DFT results

At the r2SCAN+U level, Cu3Co3Te2O16 (space group P1, No. 1) shows a closest Co–O contact distance of 1.80 Å, a closest Cu–O contact distance of 1.84 Å and a closest Te–O contact distance of 1.87 Å. At the r²SCAN level, NaVTcS3 (space group P-1, No. 2) shows a Curie–Weiss temperature of -308 K. According to r²SCAN, K3AgCd2F9 (space group P-3m1) has a silver electric field gradient (Vzz) of 0.31 ×10²¹ V/m², a silver electric field gradient (EFG) asymmetry parameter of 0.00, a cadmium electric field gradient (Vzz) of -0.78 ×10²¹ V/m² and a cadmium electric field gradient (EFG) asymmetry parameter of 0.00. At the r²SCAN level, Cu3Ni3S8 (space group R-3m, No. 166) shows a magnetization M of 0.11 μ_B/atom. According to r²SCAN, YRuF6 (space group R-3) has a closest Ru–F contact distance of 2.00 Å and a closest Y–F contact distance of 2.18 Å. At the r²SCAN level, Y3PtAl3 (space group C2/m, No. 12) shows a closest Pt–Al contact distance of 2.52 Å, a nearest-neighbour Al–Al distance of 2.61 Å, a closest Y–Pt contact distance of 3.03 Å and a closest Y–Al contact distance of 3.08 Å. At the r²SCAN level, FeGeSi30 (space group P1) shows a DOS effective mass md* of the conduction band of 3.2 m_e, an effective density of states in the conduction band at 300 K of 1.5e+20 cm⁻³, an energy distance from the lowest conduction band to the next of 0.03 eV, an effective mass (holes) of 0.37 m_e, a density of states effective mass of holes of 0.78 m_e and an effective density of states at the valence band edge at 300 K of 1.7e+19 cm⁻³. According to r2SCAN+rVV10 shifted to the HSE06 gap, C11H16Cl2CuN4 (space group P-1) has a refractive index extrapolated to infinite wavelength of 1.73, a high-frequency relative permittivity of 2.98, an index of refraction n for 589 nm light of 1.76, an optical anisotropy Δn in the long-wavelength limit of 0.165, a Δn at 589 nm of 0.180 and an Abbe value of 29. According to r²SCAN, Sr2Pd3As5 (space group Ibam, No. 72) has an average Bader volume per Sr atom of 18.5 Å3, an average Bader volume per Pd atom of 20.0 Å3 and an average Bader volume per As atom of 21.8 Å3. At the r2SCAN+rVV10 level, Na3ReBr2Cl6 (space group C2/m, No. 12) shows a magnitude of the Re spin magnetic moment with spin-orbit coupling of 1.24 Bohr magnetons and a net spin moment μS from a spin-orbit calculation of 1.95 μB per formula unit. At the r2SCAN+U shifted to the HSE06 gap level, Mn5O8 (space group R-3m, No. 166) shows a refractive index extrapolated to infinite wavelength of 2.34, a high-frequency relative permittivity of 5.48, an index of refraction n for 589 nm light of 2.73, an optical anisotropy Δn in the long-wavelength limit of 0.312, a Δn at 589 nm of 0.550 and a photon energy at which the direct absorption coefficient reaches 1 μm⁻¹ of 2.04 eV. At the r2SCAN+rVV10 level, Sr3Ce2ZrP6 (space group C2/m, No. 12) shows a VB1–VB2 splitting of 0.00 eV. At the r2SCAN+U+rVV10 level, CuFeBr2Cl2 (space group C2) shows a splitting between the top valence band and the next same-spin band of 0.01 eV. According to r²SCAN, Ba6PtAu2In (space group R3, No. 146) has a mean Bader charge on barium atoms of 1.09 e, a mean Bader charge on platinum atoms of -1.90 e, a mean Bader charge on gold atoms of -1.46 e and a mean Bader charge on indium atoms of -1.73 e. According to r2SCAN+rVV10, C18H16O6 (space group P-1) has a DOS effective mass md* of the conduction band of 5.1 m_e, an effective density of states in the conduction band at 300 K of 2.9e+20 cm⁻³, an energy distance from the lowest conduction band to the next of 1.69 eV, an effective mass (holes) of 5.1 m_e, a density of states effective mass of holes of 7.1 m_e and an effective density of states at the valence band edge at 300 K of 4.7e+20 cm⁻³. According to r²SCAN, Sc3Ga2Al (space group P4/mmm, No. 123) has an atomic volume of 18.8 Å³/atom. According to r²SCAN, EuUO4 (space group R-3m, No. 166) has a magnetization M of 1.17 μ_B/atom. According to r2SCAN+rVV10, C5H10ClN3 (space group P212121, No. 19) has a mean Bader charge on carbon atoms of 0.30 e, a mean Bader charge on hydrogen atoms of 0.21 e, a mean Bader charge on nitrogen atoms of -0.94 e and a mean Bader charge on chlorine atoms of -0.78 e. According to r²SCAN, KBaScF6 (space group P-31c, No. 163) has an electron band mass of 0.73 m_e. At the r2SCAN+rVV10 level, K2Ti(OH)6 (space group R-3, No. 148) shows an ab-plane hole mass of 7.2 m_e and a hole effective mass along the c axis of 4.8 m_e. According to r²SCAN, Ca2YInO (space group P4/mmm) has a Drude plasma frequency of 0.89 eV, a Fermi velocity vF (rms) of 3.04 ×10⁵ m/s, a bulk resistivity × electron mean free path of 213 ×10⁻¹⁶ Ω m², an ωp,min of 0.54 eV, a largest principal value of ωp of 1.02 eV and a best-axis ρλ of 165 ×10⁻¹⁶ Ω m². According to r²SCAN, Li5TcO6 (space group C2/m, No. 12) has a VB1–VB2 splitting of 0.03 eV. At the r²SCAN level, La2Co9Al (space group Cmmm) shows a magnetization M of 1.13 μ_B/atom. At the HSE06 level, LaSnF7 (space group P21, No. 4) shows a calculated minimum direct energy gap of 7.77 eV, a bandgap calculated with spin–orbit coupling (SOC) of 7.77 eV and a calculated lowest direct bandgap including spin-orbit interaction of 7.77 eV.